DFT results

orthorhombic K2Be2Si6O15 in Cmc2_1
functional: DFT (r2SCAN)
maximum longitudinal piezoelectric stress coefficient: 0.18 C/m²
maximum d33 over all directions: 2.5 pC/N
maximum shear piezoelectric response d_shear: 5.8 pC/N
absolute value of the hydrostatic piezoelectric charge coefficient: 0.3 pC/N
maximum longitudinal piezoelectric voltage coefficient: 50.5 mV m/N
maximum k_t²: 0.5 %

rhombohedral MgSc2HfO6 in R3
functional: DFT (r2SCAN)
maximum longitudinal piezoelectric stress coefficient: 0.27 C/m²
maximum d33 over all directions: 0.9 pC/N
maximum shear piezoelectric response d_shear: 2.5 pC/N
absolute value of the hydrostatic piezoelectric charge coefficient: 1.2 pC/N
maximum longitudinal piezoelectric voltage coefficient: 6.3 mV m/N
maximum k_t²: 0.2 %

SrCuIrO6 in C2
functional: r2SCAN and HSE06
maximum longitudinal piezoelectric stress coefficient: 0.27 C/m²
maximum d33 over all directions: 3.8 pC/N
maximum shear piezoelectric response d_shear: 16.5 pC/N
absolute value of the hydrostatic piezoelectric charge coefficient: 0.6 pC/N
maximum longitudinal piezoelectric voltage coefficient: 36.5 mV m/N
maximum k_t²: 0.6 %

monoclinic Ba3SrN2F2 in Cm
functional: DFT (r2SCAN)
maximum longitudinal piezoelectric stress coefficient: 1.92 C/m²
maximum d33 over all directions: 52.9 pC/N
maximum shear piezoelectric response d_shear: 111 pC/N
absolute value of the hydrostatic piezoelectric charge coefficient: 4.9 pC/N
maximum longitudinal piezoelectric voltage coefficient: 119 mV m/N
maximum k_t²: 11.8 %

monoclinic CuGaTeSe in Cc
functional: r2SCAN+rVV10 and r2SCAN
maximum longitudinal piezoelectric stress coefficient: 0.11 C/m²
maximum d33 over all directions: 1.2 pC/N
maximum shear piezoelectric response d_shear: 1.9 pC/N
absolute value of the hydrostatic piezoelectric charge coefficient: 0.3 pC/N
maximum longitudinal piezoelectric voltage coefficient: 10.7 mV m/N
maximum k_t²: 0.1 %

orthorhombic As2SO6 in P2_12_12
functional: r2SCAN+rVV10 and r2SCAN
maximum longitudinal piezoelectric stress coefficient: 0.08 C/m²
maximum d33 over all directions: 5.4 pC/N
absolute value of the hydrostatic piezoelectric charge coefficient: 0.0 pC/N
maximum longitudinal piezoelectric voltage coefficient: 68.1 mV m/N
maximum k_t²: 0.2 %
square of the largest thickness-shear coupling factor k: 1.8 %

orthorhombic Pr4O4(PO4)Cl in Pmn2_1
functional: DFT (r2SCAN)
maximum longitudinal piezoelectric stress coefficient: 0.71 C/m²
maximum d33 over all directions: 11.0 pC/N
maximum shear piezoelectric response d_shear: 29.0 pC/N
absolute value of the hydrostatic piezoelectric charge coefficient: 0.5 pC/N
maximum longitudinal piezoelectric voltage coefficient: 63.8 mV m/N
maximum k_t²: 2.2 %

monoclinic ZrSnSi2O7 in C2
functional: DFT (r2SCAN)
maximum longitudinal piezoelectric stress coefficient: 2.90 C/m²
absolute value of the hydrostatic piezoelectric charge coefficient: 1.4 pC/N
maximum longitudinal piezoelectric voltage coefficient: 83.6 mV m/N